HSE06 gives Be2C (beryllium carbide) (Fm-3m, no. 225) (under 20 GPa pressure) a calculated smallest direct gap of 5.344 eV. LDA gives perovskite MgCNi3 a density of states within about 0.2 eV of the Fermi level of 0.849 states/eV per atom. PBEsol predicts that ordered W0.75Mo0.25 (P4/mmm, no. 123) has an elastic constant C33 of 535.5 GPa, an elastic constant C44 of 138.2 GPa, a Drude plasma energy (mean over directions) of 7.700 eV, a Drude plasma energy (in the basal plane) of 7.695 eV, a Drude plasma energy (along c) of 7.711 eV and a resistivity times mean free path, ρλ (mean over directions) of 7.689 10⁻¹⁶ Ω m². PBEsol gives HgAs2O6 (P-31m, no. 162) an elastic constant C44 of 17.42 GPa, a Poisson's ratio (Hill average) of 0.362, a longitudinal speed of sound in a polycrystal of 5.243 km/s, a transverse speed of sound in a polycrystal of 2.437 km/s and an elastic Debye temperature of 360.9 K. LDA gives K2Te (potassium telluride) (Fm-3m, no. 225) a mean electron effective mass of 0.28 electron masses. HSE03 predicts that BaAlGeH (P3m1, no. 156) has a calculated smallest direct gap of 1.579 eV. LAK gives L12 trititanium aluminide a density of states within about 0.4 eV of the Fermi level of 1.126 states/eV per atom and an energy of mixing from Al and Ti in the Fm-3m structure of -311.4 meV/atom. PBEsol gives half-Heusler ZrRuSb (remark: without LO-TO splitting) a highest zone-center phonon frequency of 187 cm⁻¹.